DFT results

Within DFT (r2SCAN), Y incorporated on the Ca sublattice (15-fold site) in Ca3Cu8Ga3 [P-1] (1 out of 6) is found to have a ΔE_sub of -0.8 eV. MgScPd4Ga2 [R-3m] was studied in r2SCAN+D3(BJ)-ATM, where its near-Fermi-level density of states (DOS, window half-width ≈ 0.4 eV) equals 0.418 states/eV per atom. Ru substituting for Rh in InRhF6 [R-3] (1 in 4) was studied in LDA+U, where its net spin magnetic moment per cell equals 1 μ_B and its maximum spin magnetic moment on a single atom equals 0.817 μ_B. Within BEEF-vdW, Sn incorporated on the Mg sublattice (14-fold site) in Mg5PdAl [P4/mmm] (1 out of 20) is found to have a near-Fermi-level density of states (DOS, window half-width ≈ 0.4 eV) of 0.341 states/eV per atom. A neutral Al-on-Co antisite defect (site 3 of 3) in IrCo3Al4 [P4/mmm] (periodic cell with 32 atoms) was studied in DFT-PBEsol (remark: doubtful: the average over energy may be far from the value at the Fermi level itself, and can even change the other way), where its near-Fermi-level density of states (DOS, window half-width ≈ 0.4 eV) equals 0.441 states/eV per atom. Within DFT (LDA), a neutral interstitial H atom in La5GeSe4 [I4/m] (periodic cell with 30 atoms) is found to have a near-Fermi-level density of states (DOS, window half-width ≈ 0.4 eV) of 0.416 states/eV per atom. The (010) face of K2HgTe2 [C2/m] (14.1-Å-thick slab) was studied in PBEsol+D3(BJ), where its CBM depth below vacuum equals 3.1 eV. Mg12CSe11 [R3] (widely separated impurity pair) was studied in DFT (LDA), where its net spin magnetic moment per cell equals 4.001 μ_B and its maximum spin magnetic moment on a single atom equals 0.688 μ_B.